Computed values

Ru3Ga (space group Fm-3m); hybrid DFT (HSE06); energy of formation -0.07 eV per atom
MgZrIn$_{6}$ (space group P4/mmm); DFT (r2SCAN); energy of formation -0.16 eV per atom
ordered Al$_{0.5}$In$_{0.5}$Ni (space group P6$_{3}$/mmc); DFT (PBEsol); energy of formation -0.37 eV per atom
Rh$_{3}$Ni (space group P$\bar{6}$m2); DFT (r2SCAN) (remark: not the ground state; doubtful); energy of formation 0.09 eV per atom
SrAg$_{2}$GaS$_{4}$ (space group I$\bar{4}$2m); DFT (PBEsol); energy of formation -0.83 eV per atom
ordered HgS0.2Se0.2Te0.6 (space group R3m); rev-vdW-DF2; energy of formation -0.09 eV per atom
GaAl4N5 (space group I-4); PET-MAD-S 1.6 (machine-learned potential); energy of formation -1.45 eV per atom
CuIrSnS$_{4}$ (space group Imma); SOGGA; energy of formation -0.49 eV per atom
WSbO4 (space group Pnc2); DFT (r2SCAN); energy of formation -1.75 eV per atom
ordered Hf$_{0.5}$Ti$_{0.5}$Fe$_{5}$ (space group C2/m); DFT (PBEsol) (remark: doubtful: it relaxed to a cell whose proportions differ from the given one's by over 8%); energy of formation -0.09 eV per atom
PdPtS$_{2}$ (space group Pmmm); DFT (LDA) (remark: doubtful: it includes the strain energy of another functional's geometry); energy of formation -0.49 eV per atom
ScAgSSe (space group R3m); LAK; energy of formation -1.38 eV per atom